DFT results

Ba2Pt8As [Cm], neutral As-on-Pt antisite (next to 1 As), 33-atom cell / HSE06 / density of states within about 0.4 eV of the Fermi energy 0.402 states/eV per atom
MoRu10Co [#148], Ir atom occupying a Co lattice site (Ir_Co), substitution level 1/4 / HSE06 / density of states within about 0.4 eV of the Fermi energy 0.802 states/eV per atom